Computed values

r2SCAN gives Ta5Mo2 (I4/mmm) a lattice constant a of 3.240 Å, a lattice constant c of 22.99 Å, a density of 15.10 g/cm³, a mean distance to the nearest neighbour of 2.797 Å and a shortest distance between two atoms of 2.770 Å. BEEF-vdW gives a neutral Ni vacancy (site 1 of 2) in WNi3 (I4/mmm) (36-atom cell, W-rich) (remark: doubtful: it includes the strain energy of another functional's geometry) a defect formation energy of 1.48 eV. PET-OMAD-S (machine-learned potential) gives Au3ZnSn3 (R-3) an elastic constant C44 of 11.42 GPa, a Poisson's ratio (Hill average) of 0.416, a longitudinal speed of sound in a polycrystal of 2.531 km/s, a transverse speed of sound in a polycrystal of 0.962 km/s and an elastic Debye temperature of 115.8 K. PBEsol+DMFT predicts that a neutral Pt vacancy defect (Vac(Pt)) (5-fold site) in Y2MnPt3Al4 (P-4m2) (periodic cell with 30 atoms) has a largest lasting moment of a d shell in the paramagnet of 3.229 μB and a largest instantaneous moment of a d shell of 3.438 μB. PBEsol predicts that Ca12SnSi3O4 (Pm) has an energy of formation of -1.58 eV/atom. PBEsol+D3(BJ) predicts that the (10-10) surface of LiSbF6 (R-3) (4.5 Å film) (remark: doubtful: it includes the strain energy of another functional's geometry) has a surface energy of 1.48 J/m2. r²SCAN+rVV10 predicts that a neutral Bi-on-Mn antisite in MnBiS2Cl (Pnma) (40-atom cell) (remark: not the ground state) has a largest spin moment on one atom of 4.515 μB. HSEsol gives the (001) surface of SiN2 (Pa-3) (4.4 Å film) a theoretical band gap of 4.38 eV. r²SCAN+D4 predicts that B substituting for Zn in BeZnTe2 (I-42d) (1 in 8) has a substitution energy of 3.72 eV. r2SCAN predicts that Nb4VC5 (C2/m) has a shortest distance between two atoms of 2.152 Å. HSE06 gives Fe3Co2Ni (P3m1) (remark: not the ground state) a theoretical band gap of 0.00 eV. r2SCAN gives MoAl (P4/nmm) a volume of 15.2 Å³/atom. HSE06 predicts that a (110)-oriented film of CsSnS3 (thickness of about 7 Å, with substitution of the outermost S by Te) has a theoretical band gap of 2.53 eV. LDA gives ZnCd3Hg2S6 (P1) a mean electron mass of 0.06 m_e. LAK predicts that Mg3Al (Fmmm) has a density of states within about 0.4 eV of the Fermi level of 0.365 states/eV per atom. HSE06+D3(BJ) gives a 2D form of ScTeI (P3m1) (1L nanosheet) a theoretical smallest direct gap of 2.778 eV. r2SCAN predicts that In substituting for Fe in D019 Fe3Sn (P63/mmc) (1 in 18) has a density of states within about 0.4 eV of the Fermi level of 0.530 states/eV per atom, a spin polarisation near the Fermi level of -37.69 %, a net spin moment of the cell of 45.75 μB and a largest spin moment on one atom of 2.848 μB. r²SCAN+rVV10 gives the (100) surface of CaWO4 (I41/amd) (3.7 Å film) an electron affinity of 2.61 eV. r2SCAN predicts that the (100) facet of SrPdCuGe2 (I-4m2) (d_slab = 6.5 Å) has a density of states within about 0.2 eV of the Fermi level of 0.602 states/eV per atom. rVV10 predicts that WMoVSe6 (Cm) has a net moment of 0.08 μB/atom. HSEsol gives the (010) facet of Cs2Tl3Cl5 (C2/m) (d_slab = 4.6 Å) an ionization energy of 5.88 eV. PBEsol+D3(BJ) gives a 2D form of SbInSeTe2 (R3m) (1L nanosheet) a theoretical band gap of 0.56 eV. r²SCAN+D3(BJ)+SOC gives a Bi-for-As substitution (Bi(As)) in CuGa3As2Se2 (P-4m2) (1/8 substitution) (remark: doubtful: it includes the strain energy of another functional's geometry) a substitution energy of 1.54 eV. HISS gives a Pb-for-Bi substitution (Pb(Bi)) in La4BiAsSe2 (P2/m) (25% Pb doping) a density of states within about 0.4 eV of the Fermi level of 0.324 states/eV per atom. PBEsol predicts that VMn2Zn (P4/mmm) (remark: doubtful) has a theoretical band gap of 0.00 eV. PET-OMat-S (machine-learned potential) predicts that a neutral vanadium-on-Ru antisite defect in VRuCoGa (P4mm) (32 atoms per supercell, pure elements as reference) has a defect formation energy of 0.48 eV. r2SCAN predicts that In3AlP2SbAs (Cm) has a hole mass (harmonic mean over directions) of 0.167 m_e, a highest zone-centre vibration of the computed cell of 372.0 cm⁻¹ and an energy of mixing from In3AlP2As2 and In3AlP2Sb2 in the Cmm2 structure of 9.958 meV/atom. PBEsol predicts that the (10-11) facet of Ir2Cu3 (R-3m) (d_slab = 9.2 Å) has a work function of 5.01 eV. PBEsol predicts that Zr2CuZn6 (P-3m1) (remark: without LO-TO splitting) has a top optical phonon of 272 cm-1. r²SCAN+D3(BJ) gives a neutral Ga vacancy defect (Vac(Ga)) (site 3 of 6) in Ga6P3As2Sb (Pm) (24 atoms per supercell, pure elements as reference) a defect formation energy of 3.20 eV. HSE06 predicts that a Co-for-Pd substitution (Co(Pd)) in TiPdTe4 (P-3m1) (1/4 substitution) has a density of states within about 0.4 eV of the Fermi level of 0.321 states/eV per atom. mBEEF predicts that a neutral Zn vacancy defect (Vac(Zn)) (4-fold site) in dizinc titanate (Imma) (28 atoms per supercell, pure elements as reference) (remark: doubtful: it includes the strain energy of another functional's geometry) has a defect formation energy of 5.59 eV.